Simulation summary

| crystal | symmetry | system | functional | remark | result | experiment |
|---|---|---|---|---|---|---|
| S2 Se2 Sn1 Ti1 | - | nanosheet | DFT-PBEsol | - | work function 5.9 eV | - |
| monoclinic Ge2 Ni3 Pt1 Si2 | Pm | +1.5% isotropic strain within the (001) plane | SevenNet-0 (machine-learned potential) | - | energy relative to the unstrained cell 2.605 meV/atom; mean in-plane stress, positive in tension 2.021 GPa | - |
| trigonal Cd1 Ni1 O2 | P3m1 | - | DFT-HSE06 | - | largest spin moment on one atom 1.625 μB | - |
| chalcopyrite CdSnAs2 | - | - | LAK | doubtful: it includes the strain energy of another functional's geometry | formation energy -0.2 eV/atom | formation enthalpy = -60.7 kJ/mol |